Calculated properties

With r2SCAN+rVV10, we obtain for the reaction O-H* + O-ZnCl* → (O)2Zn* + HCl (later ligand exchange; following O-H* + ZnCl2 → O-ZnCl* + HCl; the grafted Zn is bonded to one O and one OH of the surface) on amorphous SiO2 with an areal OH density of 4.1 groups/nm² (in-plane supercell area 1.45 nm²) (remark: one patch of a glass that a learned potential made; the saddle may be that of another motion) a Bader charge of the reacting O atom at the transition state of -1.50 e, a Bader charge of the reacting H atom at the transition state of 0.34 e, a Bader charge of the reacting Zn atom at the transition state of 1.34 e and a Bader charge of the reacting Cl atom at the transition state of -0.29 e.